Calculated properties

* BeZn3S4 (R3m), +2.4% uniaxial strain along [1-100]: DFT (r2SCAN) unit-cell parameter a 3.782 Å, unit-cell parameter c 36.44 Å, volumetric mass density 3.742 g cm⁻³, mean nearest-neighbour distance 2.248 Å, shortest Zn nearest-neighbour distance 2.312 Å, longest Zn–neighbour distance in the first coordination sphere 2.330 Å
* Ga2AlBN4 (P-42m): DFT (PBEsol) directionally averaged hole effective mass (harmonic mean) 0.614 m₀, VRH shear modulus G 140.2 GPa, Young's modulus E in the Hill approximation 348.5 GPa, elastic tensor component C11 356.0 GPa, elastic tensor component C12 160.1 GPa
* Cd2Mg5O7 (R3m): DFT (r2SCAN) elastic tensor component C13 75.42 GPa, elastic tensor component C33 236.1 GPa, elastic tensor component C44 27.30 GPa, ν (Hill average) 0.358, polycrystalline longitudinal elastic wave velocity vl 6.285 km s⁻¹, polycrystalline shear wave velocity 2.952 km s⁻¹
* In2AlAs2Sb (Imm2): DFT (PBEsol) VRH shear modulus G 27.07 GPa, Young's modulus E in the Hill approximation 69.69 GPa, ν (Hill average) 0.287, empirical-model Hv 4.087 GPa, polycrystalline longitudinal elastic wave velocity vl 4.195 km s⁻¹, polycrystalline shear wave velocity 2.292 km s⁻¹